DFT results

r²SCAN run on rhombohedral AlLaO3 (space group R-3c), substitutional rhodium impurity at the lanthanum site finished: distance from the Rh atom to its nearest neighbour, O (charge +2) = 1.80 Å, displacement of the Rh atom from the lattice site (charge +2) = 0.82 Å, distance from the Rh atom to its nearest neighbour, O (charge 0) = 1.93 Å, displacement of the Rh atom from the lattice site (charge 0) = 0.94 Å, distance from the Rh atom to its nearest neighbour, O (charge -1) = 2.12 Å, displacement of the Rh atom from the lattice site (charge -1) = 0.86 Å
DD-RSH-CAM run on cubic Sc2O3, substitutional rhodium impurity at the scandium site, at the 8a Wyckoff position with 6 O nearest neighbours, average distance 2.12 Å finished: distance from the Rh atom to its nearest neighbour, O (charge 0) = 2.07 Å, displacement of the Rh atom from the lattice site (charge 0) = 0.00 Å, distance from the Rh atom to its nearest neighbour, O (charge -1) = 2.13 Å, displacement of the Rh atom from the lattice site (charge -1) = 0.00 Å, distance from the Rh atom to its nearest neighbour, O (charge -2) = 2.37 Å, displacement of the Rh atom from the lattice site (charge -2) = 0.00 Å
r²SCAN run on ordered Hf0.5Zr0.5O2 (space group P-1), substitutional rhodium impurity at the hafnium site, alloy with an ordered atomic arrangement (remark: this charge state isn't settled) finished: distance from the Rh atom to its nearest neighbour, O (charge +4) = 1.86 Å, displacement of the Rh atom from the lattice site (charge +4) = 0.43 Å